| Compound | Space group | Case | Theory | Remark | Result |
|---|---|---|---|---|---|
| otherwise H-passivated Ge(001)-2×1 surface | - | reaction Br* + H* → HBr(g) (recombinative desorption) at the two atoms of one dimer (Ge-Br and Ge-H), 2.56 nm² cell | transition-state theory on HSE06-D3(BJ)//r2SCAN+rVV10 with a ωB97M-V cluster correction | r2SCAN+rVV10 missed its lab check on barriers; the products lie above the transition state; the saddle may be that of another motion | log10(k/s⁻¹) at 300 °C -2.9; log10(k/s⁻¹) at 400 °C -0.3; log10(k/s⁻¹) at 500 °C 1.6 |
| Al(N(CH3)2)3Br* → Al(N(CH3)2)3* + Br* on the Al-terminated Al3Ta(110) surface | - | - | harmonic transition-state theory on optB88-vdW//rev-vdW-DF2 | the same calculation in rev-vdW-DF2 missed its lab check on barriers | log10 of the forward rate constant in s⁻¹ at 200 °C 6.7; log10 of the forward rate constant in s⁻¹ at 300 °C 7.9; log10 of the forward rate constant in s⁻¹ at 400 °C 8.8; log10 of the reverse reaction rate per site in s⁻¹ at unit coverages and 300 °C 3.2 |
| the Σ13 (320)[001] symmetric tilt grain boundary in rock-salt HfN | - | - | RPBE | not checked against measurements; the work of separation may be too high; may not be converged | work of separation into two free surfaces 1.83 J/m² |
| bare Ru(0001) | - | reaction C2H5S* → C2H5* + S* at a full inhibitor layer of ethanethiol (bound by EtSH → C2H5S* + ½ H2; 6.3 per nm²), 1.57 nm² cell | optB88-vdW//r2SCAN+rVV10 | r2SCAN+rVV10 missed its lab check on layers' densities and losses; the products may lie far above their lowest places | reaction energy with products adsorbed 0.02 eV |
| 2H-WSe2 | P6_3/mmc | I_Se | HSE06 hybrid DFT | this method missed its lab check on levels | zero-phonon line for hole capture in charge state 0 1.23 eV; lattice relaxation energy for hole capture by the 0 charge state 0.07 eV; vertical emission energy for radiative hole capture by the 0 state 1.15 eV; emission bandwidth at 300 K for hole capture by a center of charge 0 0.14 eV |
| isolated Ga⁰–Mo⁰ atom pair | - | lowest electronic state found, the interaction energy over the bare nuclei's repulsion | scalar-relativistic r2SCAN | not checked against measurements | screening function at an interatomic distance of 0.3 Å 0.132; screening function at an interatomic distance of 0.35 Å 0.104; screening function at an interatomic distance of 0.4 Å 0.0823; screening function at an interatomic distance of 0.45 Å 0.0662; screening function at an interatomic distance of 0.5 Å 0.0543; screening function at an interatomic distance of 0.6 Å 0.0346 |
| an isolated pair of neutral Ir and Au atoms | - | lowest electronic state found, relative to the separate atoms | scalar-relativistic LDA | not checked against measurements | pair potential V(r) at r = 0.45 Å 7948.0 eV; pair potential V(r) at r = 0.5 Å 5517.6 eV; pair potential V(r) at r = 0.6 Å 2836.0 eV; pair potential V(r) at r = 0.7 Å 1572.4 eV; pair potential V(r) at r = 0.8 Å 908.1 eV; pair potential V(r) at r = 0.9 Å 539.7 eV |
| the reaction NH3* → NH2* + H* on Rh(111) precovered with 6.0 N per nm² | - | 1.01 nm² cell | optB88-vdW//rev-vdW-DF2 | the same calculation in rev-vdW-DF2 missed its lab check on clean surfaces' barriers; the layer has a lower arrangement that the search missed | forward barrier E_a,fwd, referenced to the adsorbed reactant 1.86 eV; E_TS − E(gas-phase reactant) 0.47 eV; difference in gas-referenced transition-state energy between the covered and clean surfaces (covered − clean) 0.17 eV |
| amorphous InGaZnO4 of low density (5.53 g/cm³) | - | O atom (bonded to 2 In and 1 Ga; 3.82 Å from the defect) at an O vacancy holding two H (charge +2; as one H on metal and a hydroxyl; the missing O was bonded to 1 In, 1 Ga and 1 Zn; nearest metals Zn at 1.9 Å, In at 2.1 Å, Ga at 2.7 Å, Zn at 3.4 Å and Zn at 3.4 Å) | r2SCAN meta-GGA | not checked against measurements; a learned potential made the glass; without the cell's charged background, about 0.2 eV higher per unit of positive charge; with the core hole its sign may differ | O 1s XPS binding energy shift (initial-state approximation) referenced to the mean of all O sites in the defect-free film 0.18 eV; initial-state O 1s core-level binding energy shift relative to the same atom in the defect-free structure 0.22 eV |
| gas-phase electron–GaHBr collision process yielding the GaBr⁺ fragment ion, a neutral H atom and 2 free electrons | - | - | B2GP-PLYP-D3(BJ)//ωB97X-D3(BJ) | not checked against measurements | thermochemical reaction threshold ΔE(0 K) 10.46 eV |
| iron-doped HfO2 in the polar Pca2_1 phase, Fe on 12.5% of cation sites with compensating V_O on 3.12% of O sites | - | stress-free, one quasi-random Hf28Fe4O62 cell, uniform polarization reversal through the tetragonal structure | HSE06 on r2SCAN+rVV10 geometries | not checked against measurements | barrier height for polarization switching 86.3 meV per formula unit |
| gaseous BH(SMe) | - | name: hydrido(methanethiolato)boron | ωB97M-V//ωB97X-D3(BJ) | not checked against measurements | adiabatic ionization energy 7.02 eV |
| ordered Hf0.5Zr0.5O2 | Pc | V_O, on the O site with 2 Hf + 2 Zr neighbours at a mean 2.19 Å, net spin 1 μB at charge -1 and 0 μB at charge -2 | r2SCAN meta-GGA | one charge would lose its carrier to a band; such energies were too low in their lab check | Franck-Condon photoionization energy for electron release from charge -2 0.67 eV |
| surface reaction SiCl4_ad → SiCl3_ad + Cl_ad on Si-precovered, Si-terminated C54-TiSi2(111) (8.8 Si_ad nm⁻²) | - | 1.36 nm² cell | r2SCAN+rVV10//rev-vdW-DF2 | not checked against measurements | surface reaction energy ΔE, each adsorbate in its own cell -0.69 eV |
| aqueous conversion of [NbO(OH)4(H2O)]⁻ (distorted octahedral, singlet) to [NbO2(OH)2]⁻ (tetrahedral, singlet) | - | balanced by liquid water | PBE0-D3(BJ)/SMD//B3LYP-D4 with no outer waters | not checked against measurements | standard Gibbs free energy change at 25 °C -7.9 kJ mol⁻¹ |
| SF6 adsorbed on the clean InP(110) surface | - | coverage 0.68 per nm², reacted: split into SF3 (unbound), 2 × F (on In) and F (on P), 3 S-F bonds opened | r2SCAN+rVV10 | this method missed its lab check; other products may be lower | reactive adsorption energy from the gas (negative if exothermic) -2.53 eV |
| monoanion [Zn(OH)3(H2O)]⁻ in water solution | - | distorted tetrahedral, singlet | ωB97M-V/SMD//B3LYP-D4 with no outer waters | - | smallest WBI between Zn and coordinated OH⁻ 0.21; max Wiberg BO for Zn–hydroxo bonds 0.22; Zn–OH₂ bond order (Wiberg) 0.08 |
| exchange reaction SiH2Cl2(g) + AlI3(g) → SiHCl2I(g) + AlHI2(g) | - | - | ωB97X-D3(BJ) | - | internuclear separation of the reacting Si–H bond in the first reactant 1.47 Å; Si-H Mayer BO (reacting bond, reactant 1) 0.94; Hirshfeld charge q_Si in reactant 1 0.35 e; second reactant's reacting Al–I bond length 2.43 Å; Mayer bond index for the Al-I bond that reacts in the second reactant 1.29; Hirshfeld partial charge on the Al atom of the second reactant 0.35 e |
| vapor-phase SiCl2 insertion into a bond of NbBr5 producing Nb(SiBrCl2)Br4 | - | - | ωB97X-D3(BJ) | - | niobium–bromine distance across the broken bond in the product 2.97 Å; Mayer bond order of the broken Nb-Br bond in the product 0.39; new Nb–Si bond length in the product 2.56 Å; MBO(Nb–Si) for the new bond in the product 0.91; new Si–Br bond length in the product 2.25 Å; MBO(Si–Br) for the new bond in the product 0.98 |
| MgSiO3 in the amorphous state | - | reaction Mg-O + H2O → Mg-OH + H-O of one molecule with one Mg-O bond, at one 1.91 Å bond picked for a low transition state, with the attacked Mg bonded to 5 O, and the leaving O to 1 Si and 2 Mg at angles of 88° and 170° to the bond | rev-vdW-DF2 on r2SCAN+rVV10 geometries | barely checked against measurements; a learned potential made the glass; other bonds change too; probably about 0.2 eV too low, to judge by coupled cluster on molecules; the search is unsure in glasses with a metal; includes the molecule's move from another atom, where it may react more easily; the attacked bond doesn't fully break | barrier height from the molecule's lowest-energy configuration adjacent to the bond 0.50 eV |
| wurtzite ZnO | P6_3mc | V_O-V_Zn pair, charge +1, spin 1/2, about C1 symmetry, nucleus: O with 4 Zn at 1.95 to 1.98 Å, 3.02 Å from the atom with the most spin | HSE06 hybrid DFT | - | principal component of A(¹⁷O) with the smallest absolute value 1.72 MHz; ¹⁷O A-tensor eigenvalue of intermediate magnitude 1.76 MHz; ¹⁷O HFC principal value A_ii (greatest in magnitude) -16.5 MHz; core-polarization contribution to the ¹⁷O isotropic hyperfine coupling constant 5.11 MHz |
| dissociative electron attachment to gas-phase AsO2(OH) yielding O⁻ and AsO(OH) | - | - | CCSD(T)//ωB97X-D3(BJ) | not checked against measurements | thermochemical reaction threshold ΔE(0 K) 1.57 eV |
| a-Al2O3 slab with 7.2 surface OH per nm² | - | reaction O-H* + Mo(NtBu)2(NMe2)2 → O-Mo(NtBu)2(NMe2)* + HNMe2 (Mo(NtBu)2(NMe2)2 = bis(tert-butylimido)bis(dimethylamido)molybdenum) at a full inhibitor layer of (dimethylamino)trimethylsilane (bound by SiMe3(NMe2) + H* → SiC3H9* + C2H7N; 2.7 per nm²), 1.11 nm² cell, gas at 10 Pa | transition-state theory on r2SCAN+rVV10 | not checked against measurements; crowded by its periodic images; one patch of a glass that a learned potential made; the slab has a lower form; with estimated vibrations | log10 of the prefactor of the reaction from the adsorbed state in s⁻¹ at 250 °C 10.2; log10 of the rate constant from the adsorbed state in s⁻¹ at 250 °C -17.4 |
| free-standing pristine monolayer 1H-MoSe2 | - | - | r2SCAN+rVV10 | - | energy of the highest occupied state referenced to the vacuum level -5.58 eV; absolute LUMO level on the vacuum scale -4.01 eV |
| F-covered Si(110) with one adatom bound to each topmost Si | - | etch step (*Si)(*SiF)2SiF + HF(g) → (*SiF)2SiF2 + *SiH (HF breaking the Si-Si back bond), 1.25 nm² cell | HSE06-D3(BJ)//r2SCAN+rVV10 | r2SCAN+rVV10 missed its lab check on barriers | activation energy from the adsorbed state 1.68 eV; ΔE_TS vs. isolated reactants 1.51 eV; reverse barrier 2.08 eV; ΔE‡_overall (maximum of E_j − E_i with state j after state i) 1.68 eV |
| wurtzite AlN with Li on 12.5% of the cation sites and Hf on 25% of the cation sites | - | stress-free, one quasi-random Al30Hf12Li6N48 cell, single domain | r2SCAN+rVV10 | not checked against measurements | elastic constant C11 281 GPa; elastic constant C12 132 GPa; elastic constant C13 123 GPa; elastic constant C33 161 GPa; elastic constant C44 104 GPa |
| Al(C2H5)Cl* → AlCl* + C2H5* step on the Al-terminated (110) facet of γ-TiAl | - | - | rev-vdW-DF2 | this method missed its lab check | forward barrier E_a,fwd, referenced to the adsorbed reactant 0.37 eV |
| the gas-phase protolysis TiBr4 + CH3CH(CH3)OH → Ti(CH3CH(CH3)O)Br3 + HBr | - | - | r2SCAN-D4//ωB97X-D3(BJ) | the same calculation in ωB97M-V missed its lab check on transition metals' reaction enthalpies | enthalpy of reaction at 298 K -25.1 kJ mol⁻¹ |
| polar orthorhombic (Pca21) Hf0.5Zr0.5O2 with In on 6.25% of the cation sites and Ta on 6.25% of the cation sites | - | stress-free, one quasi-random Hf14Zr14In2Ta2O64 cell, uniform polarization reversal through the tetragonal structure | HSE06 on r2SCAN+rVV10 geometries | - | computed energy gap (at the transition state) 5.45 eV |
| amorphous Si3N4 with 4.3×10¹⁴ cm⁻² NH2 and 4.3×10¹⁴ cm⁻² NH | - | reaction N-H* + Hf(NMe2)4 → N-Hf(NMe2)3* + HNMe2 (Hf(NMe2)4 = tetrakis(dimethylamido)hafnium) at a full inhibitor layer of trichloro(propyl)silane (bound by Si(nPr)Cl3 + H* → SiC3H7Cl2* + HCl; 2.6 per nm²), 1.16 nm² cell, gas at 10 Pa | transition-state theory on optB88-vdW//r2SCAN+rVV10 | not checked against measurements; an unconfirmed saddle; its edge-sharing tetrahedra may be unusually reactive; one patch of a glass that a learned potential made; the slab has a lower form; with estimated vibrations | k_B T² d ln k/dT for the reaction from the adsorbed state at 250 °C 2.49 eV; log10 of the rate constant from the adsorbed state in s⁻¹ at 250 °C -15.4; log10(k_rev/s⁻¹) at 250 °C 8.5; log10 of the reactive sticking coefficient at 250 °C -25.1 |
| intermediate in the aqueous cleavage of the Si-O bond of SiH3-OH by HF with H3O⁺ | - | 3 further explicit waters, etchant at 1 mol/L, its parts already together, associative path; at this point: adduct | B3LYP-D4/C-PCM | - | Si–O_LG distance (LG: leaving group) 2.226 Å; new-bond length d(Si–F) 1.686 Å; new bond–leaving group bond angle 178 ° |
| gaseous AlF3(OMe2)⁻ | - | doublet, in loosely held pieces, anion of: (dimethyl ether)trifluoroaluminium | ωB97X-D3(BJ) | the ion is at best metastable | zero-point energy 2.391 eV |